Calculated properties

monoclinic ZrO2 in P21/c, vacancy of O next to interstitial H, charge +1, on the O site with 3 Zr at 2.05 to 2.16 Å, atom: Zr with 6 O at 2.04 to 2.19 Å and 1 H at 2.18 Å, 2.1 Å from the defect / HSE06 ΔSCF on r²SCAN geometries (remark: such values missed their lab check, which had only other elements; the H fills the vacancy) / core-level Zr 3d binding-energy shift (relative to the perfect crystal): 0.35 eV